Computed values

Compound  Symmetry  System  Method  Remark  Result
rhombohedral In₅AsSb₄ (11-20)  R-3m  8.4 Å slab  rev-vdW-DF2  -  work function φ 4.7 eV
trigonal Mo₄S₇Te  P3m1  neutral V_{S} defect (site 1 of 7), 36-site supercell, all Δμ = 0 relative to the elemental phases  r2SCAN+rVV10  -  defect formation enthalpy ΔH_f 3.4 eV
V6Au  R-3  -  HSE06  doubtful: it includes the strain energy of another functional's geometry  enthalpy of formation -0.1 eV per atom
Au5SiSb  P4/mmm  neutral Si interstitial, 28-atom cell, from the pure elements  MACE-MPA-0 (machine-learned potential)  -  defect formation enthalpy ΔH_f 1.1 eV
hexagonal Ag₅In  P-62m  Pb_{In} defect, 1-in-6 replacement  r2SCAN+SOC  doubtful: it includes the strain energy of another functional's geometry  substitutional energy 0.8 eV
TaIrRhCo  P-1  -  r2SCAN  -  bulk modulus B 299 GPa
NbPt₃  -  thin film exposing the (100) face, ~9 Å thick, outermost Pt replaced by Au  rMS-RPBEl  -  work function φ 4.9 eV
Pd5In6  C2/m  neutral Pd vacancy (site 2 of 3), 33-atom cell  r2SCAN  -  average nearest-neighbor outward relaxation at the defect site -0.045 Å; maximum change in position of a host atom 0.088 Å